Simulation summary

Formula; Space group; Theory; Volume [Å³/atom]
Ni3AgCu2Sn2 intermetallic; Pm; DFT-r2SCAN; 14.0